Calculated properties

monoclinic ZrO2 (P21/c), vacancy of O next to a vacancy of Zr, charge -1, spin 1/2, on the O site with 3 Zr at a mean 2.09 Å, about C1 symmetry, nucleus: Zr with 7 O at 2.04 to 2.28 Å, 4.55 Å from the atom with the most spin
functional: PBEsol on HSE06 geometries
remark: this charge is never the stable one; the isotropic part is numerically unsure by about 3 MHz; the isotropic part lacks core polarization
isotropic ⁹¹Zr hyperfine coupling a: -2.44 MHz